Relaxed structures from a DFT study of Re on Si's site in SiC (P63mc)

They can include metastable forms and reference structures, such as a clean host or a free molecule. Learned potentials proposed many of the starting structures, and made any amorphous part.

A periodic cell (C200ReSi199, charge -1), relaxed in r2SCAN:
400
Lattice="15.3893 0 0 -7.6947 13.3275 0 0 0 20.1545" pbc="T T T"
Si 0 -0.001 0.002
Si 3.079 -0.001 0.001
Si 6.155 -0.001 -0.001
Si 9.231 -0.001 0.001
Si 12.31 -0.001 0.002
Si -1.539 2.666 0.001
Si 1.54 2.666 0.002
Si 4.617 2.662 -0.001
Si 7.694 2.661 -0.001
Si 10.77 2.666 0.002
Si -3.079 5.333 0.002
Si 0.001 5.333 0.002
Si 3.082 5.334 0.004
Si 9.228 5.334 0.004
Si -4.614 8 -0.001
Si -1.539 7.999 0.001
Si 1.535 8 -0.001
Si -6.152 10.664 -0.001
Si -3.077 10.663 -0.001
Si -0.002 10.663 -0.001
Si 3.073 10.664 -0.001
Si 6.155 10.657 0.004
C 6.155 5.233 1.847
C 4.531 8.046 1.847
C 7.779 8.046 1.847
C -0.001 0.002 1.89
C 3.077 0 1.888
C 9.233 0 1.888
C 12.311 0.002 1.89
C 4.607 2.642 1.886
C 7.703 2.642 1.886
C -1.54 2.666 1.89
C 1.537 2.665 1.89
C 10.773 2.665 1.89
C -3.077 5.331 1.89
C -0.002 5.331 1.89
C 3.074 5.33 1.89
C 9.236 5.33 1.89
C -4.592 8.001 1.886
C -1.539 7.997 1.888
C 1.513 8.001 1.886
C -6.14 10.682 1.886
C -3.075 10.664 1.887
C -0.004 10.664 1.887
C 3.061 10.682 1.886
C 6.155 10.666 1.89
C -1.539 13.324 1.887
Si 0 1.777 2.519
Si 3.076 1.771 2.519
Si 6.155 1.772 2.518
Si 9.235 1.771 2.519
Si 12.311 1.777 2.519
Si -1.54 4.443 2.519
Si 1.54 4.444 2.52
Si 4.611 4.422 2.511
Si 7.699 4.422 2.511
Si 10.77 4.444 2.52
Si -3.072 7.11 2.519
Si -0.007 7.11 2.519
Si 3.057 7.114 2.511
Si 9.253 7.114 2.511
Si -4.613 9.777 2.518
Si -1.539 9.774 2.517
Si 1.534 9.777 2.518
Si 4.601 9.789 2.511
Si 7.709 9.789 2.511
Si -6.151 12.444 2.519
Si -3.079 12.44 2.517
Si 0 12.44 2.517
Si 3.072 12.444 2.519
Si 6.155 12.437 2.52
Re 6.155 7.108 2.606
C -0.001 1.777 4.416
C 3.077 1.776 4.416
C 6.155 1.775 4.415
C 9.234 1.776 4.416
C 12.311 1.777 4.416
C -1.539 4.443 4.416
C 1.539 4.443 4.416
C 4.619 4.44 4.414
C 7.692 4.44 4.414
C 10.771 4.443 4.416
C -3.077 7.108 4.416
C -0.002 7.108 4.416
C 3.076 7.112 4.414
C 9.234 7.112 4.414
C -4.616 9.775 4.415
C -1.539 9.774 4.414
C 1.537 9.775 4.415
C 4.613 9.773 4.414
C 7.698 9.773 4.414
C -6.156 12.441 4.416
C -3.078 12.439 4.414
C -0.001 12.439 4.414
C 3.077 12.441 4.416
C 6.155 12.438 4.416
C 6.155 7.108 4.622
Si 3.077 0.001 5.037
Si 6.155 0.001 5.036
Si 9.233 0.001 5.037
Si 12.311 -0.001 5.037
Si 15.388 -0.001 5.037
Si -1.539 2.666 5.037
Si 1.539 2.667 5.037
Si 4.617 2.668 5.035
Si 7.693 2.668 5.035
Si 10.771 2.667 5.037
Si 0.001 5.332 5.037
Si 3.085 5.336 5.034
Si 9.226 5.336 5.034
Si 12.309 5.332 5.036
Si -1.539 7.997 5.037
Si 1.541 7.997 5.035
Si 10.77 7.997 5.035
Si -3.079 10.662 5.036
Si 0 10.662 5.036
Si 3.079 10.661 5.035
Si 6.155 10.654 5.034
Si 9.232 10.661 5.035
Si 6.155 5.33 5.065
Si 4.615 7.998 5.065
Si 7.695 7.998 5.065
C 0 0 6.928
C 3.078 0 6.928
C 6.155 0 6.928
C 9.233 0 6.928
C 12.311 0 6.928
C -1.539 2.666 6.928
C 1.539 2.666 6.928
C 4.617 2.663 6.93
C 7.694 2.663 6.93
C 10.772 2.666 6.928
C -3.079 5.332 6.928
C 0 5.332 6.928
C 3.078 5.332 6.928
C 9.232 5.332 6.928
C -4.615 7.999 6.93
C -1.539 7.998 6.928
C 1.536 7.999 6.93
C -6.154 10.663 6.93
C -3.078 10.663 6.928
C -0.001 10.663 6.928
C 3.075 10.663 6.93
C 6.155 10.661 6.928
C 6.155 5.312 6.96
C 4.6 8.006 6.96
C 7.71 8.006 6.96
Si 1.539 0.889 7.556
Si 4.616 0.889 7.557
Si 7.694 0.889 7.557
Si 10.772 0.889 7.556
Si 13.85 0.888 7.556
Si 6.155 3.548 7.571
Si 0 3.555 7.556
Si 3.079 3.555 7.556
Si 9.231 3.555 7.556
Si 12.31 3.555 7.556
Si -1.539 6.22 7.556
Si 1.54 6.221 7.556
Si 4.617 6.221 7.562
Si 7.693 6.221 7.562
Si 10.77 6.221 7.556
Si -3.078 8.885 7.557
Si -0.001 8.885 7.557
Si 3.071 8.889 7.571
Si 6.155 8.884 7.562
Si 9.239 8.889 7.571
Si 4.616 11.549 7.556
Si 7.694 11.549 7.556
Si -4.617 11.551 7.557
Si -1.539 11.551 7.557
Si 1.538 11.551 7.557
C 1.538 0.889 9.454
C 4.616 0.888 9.455
C 7.694 0.888 9.455
C 10.772 0.889 9.454
C 13.85 0.889 9.454
C 6.155 3.547 9.466
C -0.001 3.554 9.454
C 3.078 3.554 9.455
C 9.232 3.554 9.455
C 12.311 3.554 9.454
C -1.54 6.22 9.454
C 1.538 6.22 9.455
C 4.615 6.219 9.461
C 7.695 6.219 9.461
C 10.772 6.221 9.455
C -3.077 8.886 9.455
C -0.002 8.886 9.455
C 3.071 8.889 9.466
C 6.155 8.887 9.461
C 9.239 8.889 9.466
C -4.617 11.552 9.455
C -1.539 11.551 9.454
C 1.538 11.552 9.455
C 4.616 11.551 9.455
C 7.695 11.551 9.455
Si 0 0 10.076
Si 3.078 0 10.076
Si 6.155 0 10.076
Si 9.233 0 10.076
Si 12.311 0 10.076
Si -1.539 2.666 10.076
Si 1.539 2.666 10.076
Si 4.616 2.664 10.08
Si 7.695 2.664 10.08
Si 10.771 2.666 10.076
Si -3.079 5.332 10.076
Si 0 5.332 10.076
Si 3.078 5.332 10.078
Si 6.155 5.33 10.079
Si 9.232 5.332 10.078
Si -4.615 7.998 10.08
Si -1.539 7.997 10.076
Si 1.537 7.997 10.08
Si 4.615 7.998 10.079
Si 7.695 7.998 10.079
Si -6.155 10.664 10.08
Si -3.078 10.663 10.076
Si -0.001 10.663 10.076
Si 3.076 10.664 10.08
Si 6.155 10.662 10.078
C -0.001 0.001 11.966
C 3.077 0.001 11.966
C 6.155 0 11.966
C 9.233 0.001 11.966
C 12.311 0.001 11.966
C -1.539 2.666 11.966
C 1.538 2.666 11.966
C 4.615 2.665 11.969
C 7.695 2.665 11.969
C 10.773 2.666 11.966
C -3.078 5.331 11.966
C -0.001 5.331 11.966
C 3.076 5.331 11.968
C 6.155 5.331 11.969
C 9.234 5.331 11.968
C -4.616 7.996 11.969
C -1.539 7.997 11.966
C 1.537 7.996 11.969
C 4.616 7.997 11.969
C 7.695 7.997 11.969
C -6.156 10.664 11.969
C -3.078 10.663 11.966
C -0.001 10.662 11.966
C 3.077 10.664 11.969
C 6.155 10.664 11.968
Si -0.001 1.778 12.597
Si 3.076 1.777 12.597
Si 6.155 1.777 12.597
Si 9.234 1.777 12.597
Si 12.311 1.777 12.597
Si -1.539 4.443 12.597
Si 1.538 4.443 12.597
Si 4.616 4.443 12.598
Si 7.694 4.443 12.598
Si 10.772 4.443 12.597
Si -3.078 7.108 12.597
Si -0.001 7.108 12.597
Si 3.077 7.108 12.598
Si 6.155 7.108 12.598
Si 9.233 7.108 12.598
Si -4.617 9.774 12.597
Si -1.539 9.774 12.596
Si 1.538 9.774 12.597
Si 4.616 9.774 12.598
Si 7.694 9.774 12.598
Si -6.157 12.441 12.597
Si -3.079 12.44 12.596
Si 0 12.44 12.596
Si 3.078 12.44 12.597
Si 6.155 12.44 12.597
C -0.001 1.778 14.492
C 3.076 1.777 14.491
C 6.155 1.777 14.491
C 9.235 1.777 14.491
C 12.311 1.778 14.492
C -1.539 4.442 14.492
C 1.538 4.442 14.492
C 4.616 4.443 14.492
C 7.695 4.443 14.492
C 10.773 4.442 14.492
C -3.077 7.107 14.491
C -0.002 7.107 14.491
C 3.077 7.108 14.492
C 6.155 7.108 14.492
C 9.234 7.108 14.492
C -4.617 9.774 14.491
C -1.539 9.774 14.491
C 1.538 9.774 14.491
C 4.616 9.775 14.492
C 7.694 9.775 14.492
C -6.157 12.441 14.491
C -3.079 12.44 14.491
C 0 12.44 14.491
C 3.078 12.441 14.491
C 6.155 12.44 14.492
Si -0.001 0.001 15.117
Si 3.077 0.001 15.116
Si 6.155 0.001 15.115
Si 9.234 0.001 15.116
Si 12.311 0.001 15.117
Si -1.539 2.666 15.117
Si 1.538 2.666 15.117
Si 4.615 2.665 15.114
Si 7.696 2.665 15.114
Si 10.772 2.666 15.117
Si -3.078 5.331 15.117
Si -0.001 5.331 15.117
Si 3.077 5.331 15.116
Si 6.155 5.331 15.116
Si 9.234 5.331 15.116
Si -4.616 7.996 15.114
Si -1.539 7.996 15.116
Si 1.537 7.996 15.114
Si 4.616 7.997 15.116
Si 7.694 7.997 15.116
Si -6.157 10.664 15.114
Si -3.078 10.662 15.115
Si 0 10.662 15.115
Si 3.078 10.664 15.114
Si 6.155 10.663 15.116
C -0.001 0.001 17.005
C 3.077 0.001 17.003
C 6.155 0 17.002
C 9.233 0.001 17.003
C 12.311 0.001 17.005
C -1.539 2.666 17.005
C 1.538 2.666 17.005
C 4.614 2.664 17
C 7.697 2.664 17
C 10.772 2.666 17.005
C -3.078 5.331 17.005
C -0.001 5.331 17.005
C 3.076 5.331 17.003
C 6.155 5.329 17.002
C 9.234 5.331 17.003
C -4.614 7.996 17
C -1.539 7.997 17.003
C 1.535 7.996 17
C 4.615 7.998 17.002
C 7.696 7.998 17.002
C -6.156 10.666 17
C -3.078 10.663 17.002
C -0.001 10.663 17.002
C 3.077 10.666 17
C 6.155 10.664 17.003
Si 1.539 0.889 17.637
Si 4.616 0.888 17.635
Si 7.694 0.888 17.635
Si 10.772 0.889 17.637
Si 13.85 0.889 17.637
Si 6.155 3.548 17.629
Si 0 3.555 17.637
Si 3.078 3.555 17.637
Si 9.232 3.555 17.637
Si 12.311 3.555 17.637
Si -1.539 6.22 17.637
Si 1.539 6.22 17.637
Si 4.615 6.219 17.636
Si 7.695 6.219 17.636
Si 10.771 6.22 17.637
Si -3.078 8.886 17.635
Si -0.001 8.886 17.635
Si 3.072 8.889 17.629
Si 6.155 8.887 17.636
Si 9.239 8.889 17.629
Si -4.617 11.551 17.635
Si -1.539 11.551 17.635
Si 1.538 11.551 17.635
Si 4.616 11.55 17.637
Si 7.694 11.55 17.637
C 1.539 0.889 19.531
C 4.616 0.885 19.528
C 7.694 0.885 19.528
C 10.772 0.889 19.531
C 13.85 0.889 19.532
C 6.155 3.536 19.513
C 0 3.555 19.532
C 3.078 3.554 19.531
C 9.232 3.554 19.531
C 12.311 3.555 19.532
C -1.539 6.22 19.531
C 1.539 6.221 19.531
C 4.616 6.22 19.526
C 7.695 6.22 19.526
C 10.772 6.221 19.531
C -3.075 8.887 19.528
C -0.004 8.887 19.528
C 3.061 8.895 19.513
C 6.155 8.886 19.526
C 9.249 8.895 19.513
C -4.614 11.553 19.528
C -1.539 11.551 19.528
C 1.535 11.553 19.528
C 4.616 11.55 19.531
C 7.695 11.55 19.531
Si 6.155 5.314 20.14
Si 4.601 8.005 20.14
Si 7.709 8.005 20.14
